Simulation summary

At the PBEsol ΔSCF on r2SCAN+rVV10 geometries level, a Hf atom (in C10H10ClHf; bonded to 10 C and Cl, and to O of the surface) of the adsorbed product of the step O-H* + HfCp2Cl2 → O-Hf(C5H5)2Cl* + HCl on hydroxylated (-111) surface of monoclinic HfO2 with 2.3 terminal and 2.3 bridging OH groups per nm² (adsorbed at an areal density of 0.76/nm²) (remark: its lab check passed, but had no case like this; the product may have lower forms; less sure for a transition metal in a compound) shows a Hf 4f7/2 core-level shift with respect to the substrate line of 0.16 eV.